Simulation summary

MoNiP2 in P-3m1, #164, neutral antisite Ni on the Mo sublattice, biaxial ε_∥ = +0.8%, (0001) plane in the ordered lattice's basis, cell size 36 atoms by DFT (PBEsol) => mean radial displacement of the defect's first coordination shell (positive outward) -0.092 Å, maximum change in position of a host atom 0.126 Å
VSnS4 in C2/m, sheet, 1 layer by r2SCAN+D3(BJ) => workfunction 6.39 eV
InAlN2 in I-42d, (110) surface, 10.0 Å film by r2SCAN+D3(BJ) => electron affinity (EA) 4.13 eV
LiInS2 in R3m by MACE-MPA-0 (machine-learned potential) => incompressibility 46 GPa
GeHfO8SiSn in C2, #5 by MACE-MPA-0 (machine-learned potential) => Hill shear modulus 13.83 GPa, Hill-averaged Young's modulus 30.56 GPa, highest Γ-point phonon frequency of the simulation cell 958.0 cm⁻¹
In6AlGaN8 in Cm by DFT (PBE) => average bond length from Ga to its 4 closest atoms 2.019 Å, average bond length from Al to its 4 closest atoms 1.958 Å
TeZn in I-4m2, #119, neutral vacancy on the Te sublattice, 32-atom supercell at +1.5% equibiaxial strain parallel to (001), Zn-rich growth conditions by MACE-MPA-0 (machine-learned potential) => formation enthalpy 2.07 eV
L10 GaMn(110) surface in P4/mmm, #123, film thickness 5.6 Å by DFT-LDA => surface energy σ 1.92 J/m2